{"formula": "P63/mmc Nb4AlC3(0001) on R-3m CdCN2(01-12)", "xc": "r2SCAN+rVV10", "shortest distance across [Å]": 2.19, "interface dipole [eV]": 0.99}
{"formula": "cubic ScSb(100)/cubic AlP(110)", "xc": "r2SCAN+rVV10", "shortest distance across [Å]": 2.55, "interface dipole [eV]": -0.36}
{"formula": "hexagonal Tc(0001)/trigonal La2O2S(0001)", "xc": "r2SCAN+rVV10", "shortest distance across [Å]": 2.19, "interface dipole [eV]": 2.22}
{"formula": "hexagonal Ti(0001)/rhombohedral B6P(0001)", "xc": "r2SCAN+rVV10", "shortest distance across [Å]": 2.32, "interface dipole [eV]": -0.23}
{"formula": "cubic ScAs(100)/β-BaCu4S3(010)", "xc": "r2SCAN+rVV10", "shortest distance across [Å]": 2.40, "interface dipole [eV]": 1.86}
{"formula": "orthorhombic NbB(001)/hexagonal SrCuAs(10-10)", "xc": "r2SCAN+rVV10", "shortest distance across [Å]": 2.08, "interface dipole [eV]": -0.11}
{"formula": "R-3m PtTe(0001) on R-3m YOF(0001)", "xc": "r2SCAN+rVV10", "shortest distance across [Å]": 3.40, "interface dipole [eV]": -0.21}
{"formula": "cubic C(110)/cubic BP(110)", "xc": "r2SCAN+rVV10", "shortest distance across [Å]": 1.61}